Simulation summary

At the r²SCAN+rVV10 level, a Ga atom (in CH4GaO; bonded to O and C, and to 2 O of the surface) of the adsorbed product of the step O-GaMe2* + H2O → O-GaMe(OH)* + CH4 (earlier: GaMe3 binds at O-H and loses Me as CH4) on hydroxylated wurtzite ZnO(0001) (5.6 bridging OH/nm²) (coverage 0.92 per nm²) (remark: the slab has an unscreened polarization field; the product may have lower forms) shows a bond length Ga-O of 1.91 Å, a bond length Ga-C of 1.95 Å, a shortest bond length Ga-O (to the surface) of 1.81 Å, a longest bond length Ga-O (to the surface) of 1.95 Å and a height above the adsorbate-free surface's top heavy atom of 1.3 Å.